Computed values

[MACE-MPA-0 (machine-learned potential)] La4Zn4Al3In [No. 6]: bulk modulus = 55 GPa
[PET-OMat-S (machine-learned potential)] Ag4PtCu3 [No. 12]: bulk modulus = 121 GPa